| Formula | Space group | Case | Method | Remark | Shortest Cd–As bond length, q = 0 [Å] | Δr(Cd) from the lattice site, q = 0 [Å] |
|---|---|---|---|---|---|---|
| Al$_4$Sb$_3$As | No. 215 | aluminum-site cadmium, an ordered alloy | r2SCAN+rVV10 | this charge state isn't settled | 2.60 | 0.14 |